Computed values

When a Sr atom occupying a Hf lattice site (Sr_Hf) in monoclinic hafnium oxide (total spin moment of 0 μB in the 0 charge state and 1 μB in the -1 charge state, with a metastable structure in the 0 charge state) is calculated with DFT-HSE06 (remark: one charge is never the lowest (negative U); the host also self-traps holes; from an extrapolated curve; such barriers missed their lab check, and real ones can be far lower), the classical barrier for hole capture at charge state -1 (configuration-coordinate diagram) is 0.33 eV and the Marcus barrier for valence-band hole capture by the -1 charge state is 0.42 eV.